Simulation summary

MgCdSSe(0 1 0) surface (space group Pmc2<sub>1</sub>), film thickness 21.5 Å / DFT (PBEsol) / specific surface energy 0.37 J m⁻²
BaPdSn(0 0 1) surface (space group P2<sub>1</sub>3), film thickness 7.1 Å / DFT (PBEsol) / specific surface energy 0.77 J m⁻²
Ta<sub>2</sub>NbAsP<sub>2</sub>(1 1 0) surface (space group Amm2), film thickness 9.5 Å / r2SCAN+D3(BJ)-ATM+SOC (remark: doubtful: it includes the strain energy of another functional's geometry) / specific surface energy 3.04 J m⁻²
scheelite LuVO<sub>4</sub>(1 0 1) surface, film thickness 13.5 Å / r2SCAN+D3(BJ)-ATM (remark: doubtful: it includes the strain energy of another functional's geometry) / specific surface energy 1.28 J m⁻²
ordered MgS<sub>0.8</sub>Se<sub>0.2</sub>(1 0 0) surface (space group I4/mmm), film thickness 3.7 Å / rSCAN (remark: doubtful: it includes the strain energy of another functional's geometry) / specific surface energy 0.69 J m⁻²
KAuC<sub>2</sub>(1 1 0) surface (space group P4/mmm), film thickness 6.0 Å / HSE06 hybrid DFT / specific surface energy 0.14 J m⁻²
Ta3Nb2C5 (space group Immm), (010) surface, 8.9 Å film / r2SCAN+rVV10 / specific surface energy 1.94 J m⁻²
Gd<sub>2</sub>Si<sub>2</sub>O<sub>7</sub>(0 1 0) surface (space group P2<sub>1</sub>/c), film thickness 16.5 Å / MACE-MPA-0+D3(BJ) (machine-learned potential) / specific surface energy 1.31 J m⁻²
MgLaCu(10-10) surface (space group P-62m), film thickness 13.2 Å / r2SCAN meta-GGA / specific surface energy 1.09 J m⁻²
Ca<sub>6</sub>S<sub>5</sub>(0 1 0) surface (space group C2/m), film thickness 6.0 Å / PET-MAD-S 1.6+D3(BJ) (machine-learned potential) / specific surface energy 1.26 J m⁻²
CuAl<sub>4</sub>(1 1 0) surface (space group I4/mmm), film thickness 8.0 Å / PET-MAD-S 1.6 (machine-learned potential) / specific surface energy 1.26 J m⁻²
Hf2CBi (space group P63/mmc), (11-20) surface, 5.1 Å film / r2SCAN+SOC (remark: doubtful: it includes the strain energy of another functional's geometry) / specific surface energy 1.68 J m⁻²
TaVMoC<sub>2</sub>(11-20) surface (space group R3m), film thickness 6.0 Å / MACE-MPA-0 (machine-learned potential) / specific surface energy 2.80 J m⁻²
RuNbO<sub>4</sub>(1 0 0) surface (space group P-42<sub>1</sub>m), film thickness 4.8 Å / r2SCAN meta-GGA / specific surface energy 1.48 J m⁻²
Ca<sub>3</sub>SnSe<sub>4</sub>(1 1 0) surface (space group P4/mmm), film thickness 14.7 Å / HSE06 hybrid DFT / specific surface energy 0.35 J m⁻²
Ca<sub>2</sub>PtAu(1 0 0) surface (space group P2<sub>1</sub>/m), film thickness 10.8 Å / PET-MAD-S 1.6 (machine-learned potential) / specific surface energy 0.59 J m⁻²